DFT results

HSE06 hybrid DFT gives LuScH2O2Se2 [Pm] an energy of mixing from LuHOSe and ScHOSe in the P21/m structure of 7.331 meV/atom.
B3PW91 gives Lu3ScH4O4Se4 [Cm] (remark: doubtful: it includes the strain energy of another functional's geometry) an energy of mixing from LuHOSe and ScHOSe in the P21/m structure of 3.935 meV/atom.